* Mg and Ta co-doped wurtzite AlN (4.17% and 2.08% of cation sites, respectively), stress-free, Al45Mg2TaN48 SQS supercell, one configuration: DFT (LDA) (remark: the same calculation in HSE06 missed its lab check) calculated bandgap energy (counting any defect levels) 2.99 eV